DFT results

Ni$_2$CaSi (P6$_3$/mmc) by GGA-PBEsol => density of states within about 0.2 eV of the Fermi energy 0.560 states/eV per atom